r2SCAN gives Li5Ni3N3 (P-62m) an ε′(633 nm) of -1.1 and an ε″(633 nm) of 4.6.
r2SCAN gives Yb2BeSi3 (Fmmm) an unscreened Drude plasma energy of 3.42 eV, a minimum unscreened plasma energy over polarizations of 2.98 eV, a lowest plasmon excitation energy of 15.45 eV, a solar absorptance of an opaque sample of 51 %, a luminous transmittance T_lum for a 10 nm thin film of 31 % and a width of the hyperbolic region of 0.00 eV.
r2SCAN predicts that Mn2Fe3Ge (I41/amd) has an interband imaginary permittivity ε″ at 0.5 eV of 64, an interband imaginary permittivity ε″ at 0.75 eV of 57, an interband imaginary permittivity ε″ at 1 eV of 40, an interband imaginary permittivity ε″ at 1.25 eV of 38, an interband imaginary permittivity ε″ at 1.5 eV of 38 and an interband imaginary permittivity ε″ at 2 eV of 29.
r2SCAN+U predicts that Li4CoCr3O8 (P2/m) has a nearest-neighbour bond length d(Co–O) of 1.94 Å, a nearest-neighbour bond length d(Cr–O) of 1.98 Å and a nearest-neighbour bond length d(Li–O) of 2.08 Å.
r2SCAN predicts that LaMg9Ga3 (C2/m) has a K0 of 48 GPa.
r2SCAN+U gives sodium cobalt phosphate (P21/c) an elastic tensor component C11 of 73.0 GPa, an elastic tensor component C12 of 33.0 GPa, an elastic tensor component C13 of 45.7 GPa, an elastic tensor component C22 of 59.6 GPa, an elastic tensor component C23 of 41.6 GPa and an elastic tensor component C33 of 93.7 GPa.
HSE06 gives CsMoH2Cl8 (P-1) a computed lowest direct bandgap of 1.53 eV.
r2SCAN+rVV10 predicts that CaNpCl6 (R-3) has a net magnetic moment μ of 0.38 μB/atom.